| formula | symmetry | functional | wavelength of the reflectance dip [nm] | reflectance at the local minimum of the reflection spectrum [%] |
|---|---|---|---|---|
| Cu4TeSeS2 | I-4, No. 82 | r2SCAN | 480 | 8 |
| Y3Ru | Cmcm, No. 63 | r2SCAN | 560 | 51 |